* NaEuCoH6 [F-43m, #216]: r2SCAN states at the Fermi level per eV per atom of its element (Eu 5d) 0.013, states at the Fermi level per eV per atom of its element (Eu 4f) 1.46, states at the Fermi level per eV per atom of its element (Co 3d) 0.035, states at the Fermi level per eV per atom of its element (H 1s) 0.002
* Mg3Rh2Si3 [Pnma, #62]: r2SCAN states at the Fermi level per eV per atom of its element (Rh 4d) 0.40, states at the Fermi level per eV per atom of its element (Si 3p) 0.49